First-principles data

When an As atom occupying an O lattice site in tetragonal HfO2 (Δμi = 0 for all elements, relative to the elemental phases) is calculated with r2SCAN with HSE06 band edges (remark: not checked against measurements), the defect formation energy at mid-gap is 8.41 eV and the preferred defect charge q with the electron chemical potential at mid-gap is 5 e.